Simulation summary

TaIrSr₂O₆ (C2/m) by r2SCAN => crystal density 8.47 g/cm^3, decomposition energy ΔE_d (compound minus competing phases) 11 meV per atom, cohesive energy E_c 6.25 eV atom⁻¹
CsLiO (P4/nmm) by r2SCAN+rVV10 => crystal density 4.93 g/cm^3, decomposition energy ΔE_d (compound minus competing phases) 17 meV per atom, cohesive energy E_c 3.33 eV atom⁻¹
EuHBr (P4/nmm) by r2SCAN => crystal density 6.21 g/cm^3, decomposition energy ΔE_d (compound minus competing phases) -37 meV per atom, cohesive energy E_c 3.51 eV atom⁻¹
SrBaP₂O₇ (P2₁) by r2SCAN+rVV10 => crystal density 3.92 g/cm^3, cohesive energy E_c 5.87 eV atom⁻¹
W₃Se₂Br₂ (P1̄) by r2SCAN+rVV10 => crystal density 9.12 g/cm^3, decomposition energy ΔE_d (compound minus competing phases) 140 meV per atom, cohesive energy E_c 5.15 eV atom⁻¹
NiZrS2 (P2/m) by r2SCAN => crystal density 5.22 g/cm^3, cohesive energy E_c 5.41 eV atom⁻¹, N(E_F) 0.098 per eV per atom
ThNF (R3̄m) by vdW-DF3-opt2 => crystal density 9.40 g/cm^3, decomposition energy ΔE_d (compound minus competing phases) -111 meV per atom
FeLaGe₃ (I4mm) by LDA => crystal density 7.69 g/cm^3, N(E_F) 0.48 per eV per atom
matlockite-type BaIF by r2SCAN+rVV10 => crystal density 5.50 g/cm^3, decomposition energy ΔE_d (compound minus competing phases) -72 meV per atom, cohesive energy E_c 4.76 eV atom⁻¹; vs measured: BaIF (P4/nmm): density 5.45 g/cm³ (Eu-doped)
ordered IrGe₀.₅Si₀.₅ (Pmc2₁) by r2SCAN => crystal density 13.49 g/cm^3, decomposition energy ΔE_d (compound minus competing phases) 44 meV per atom, cohesive energy E_c 6.19 eV atom⁻¹, N(E_F) 0.51 per eV per atom
Al₄PrSr (F4̄3m) by r2SCAN => crystal density 4.16 g/cm^3, decomposition energy ΔE_d (compound minus competing phases) 22 meV per atom, N(E_F) 0.47 per eV per atom
ordered Cs₀.₈Rb₀.₂F (I4/m) by r2SCAN => crystal density 4.51 g/cm^3, decomposition energy ΔE_d (compound minus competing phases) 5 meV per atom, cohesive energy E_c 3.64 eV atom⁻¹
PbGeTeO₆ (P312) by r2SCAN+rVV10 => crystal density 6.85 g/cm^3, decomposition energy ΔE_d (compound minus competing phases) -16 meV per atom, cohesive energy E_c 4.47 eV atom⁻¹
SnLi₂PoO₆ (Pnn2) by r2SCAN+rVV10 => crystal density 6.33 g/cm^3, decomposition energy ΔE_d (compound minus competing phases) 40 meV per atom, cohesive energy E_c 4.21 eV atom⁻¹
BaSeS (Cc) by r2SCAN+rVV10 => crystal density 4.41 g/cm^3, decomposition energy ΔE_d (compound minus competing phases) 33 meV per atom, cohesive energy E_c 4.31 eV atom⁻¹
NiP (Cmc21) by r2SCAN => crystal density 6.08 g/cm^3, decomposition energy ΔE_d (compound minus competing phases) 45 meV per atom, cohesive energy E_c 4.46 eV atom⁻¹, N(E_F) 0.37 per eV per atom
diaspore (AlO₂H) by r2SCAN+rVV10 => crystal density 3.41 g/cm^3, decomposition energy ΔE_d (compound minus competing phases) -23 meV per atom, cohesive energy E_c 5.49 eV atom⁻¹; vs measured: density 3.36 g/cm³ (diaspore)
Rh5Ir3AuBe (P4mm) by r2SCAN => crystal density 15.84 g/cm^3, decomposition energy ΔE_d (compound minus competing phases) 54 meV per atom, cohesive energy E_c 5.65 eV atom⁻¹, N(E_F) 0.91 per eV per atom
OsTh₂ (P6/mmm) by r2SCAN+rVV10 => crystal density 12.61 g/cm^3, cohesive energy E_c 7.21 eV atom⁻¹, N(E_F) 1.08 per eV per atom
IrAcLu (I4/mmm) by r2SCAN => crystal density 12.32 g/cm^3, decomposition energy ΔE_d (compound minus competing phases) 111 meV per atom, cohesive energy E_c 5.64 eV atom⁻¹, N(E_F) 1.04 per eV per atom
V₂TaB₆ (P6/mmm) by r2SCAN => crystal density 7.75 g/cm^3, decomposition energy ΔE_d (compound minus competing phases) 37 meV per atom, cohesive energy E_c 6.78 eV atom⁻¹, N(E_F) 0.42 per eV per atom
HgAg₂O₂ (P4₃2₁2) by r2SCAN => crystal density 9.19 g/cm^3, decomposition energy ΔE_d (compound minus competing phases) -19 meV per atom, cohesive energy E_c 2.65 eV atom⁻¹
Al₅AuS₈ (F4̄3m) by r2SCAN+rVV10 => crystal density 3.83 g/cm^3, decomposition energy ΔE_d (compound minus competing phases) 47 meV per atom, cohesive energy E_c 4.46 eV atom⁻¹
Al₄LaBa (P6/mmm) by r2SCAN => crystal density 3.71 g/cm^3, decomposition energy ΔE_d (compound minus competing phases) 29 meV per atom, cohesive energy E_c 3.78 eV atom⁻¹, N(E_F) 0.38 per eV per atom